Simulation summary

orthorhombic TbCrB$_4$ [Pbam]
functional: r2SCAN
bulk modulus: 205 GPa

Cu2InGaS4 [I-4], light: lamp, lifetime: 1, gap: HSE06, bands: semilocal
functional: AMSET (on r2SCAN's bands)
mobility of electrons in the cell: 710.1 cm²/(V s)
mobility of holes in the cell: 31.1 cm²/(V s)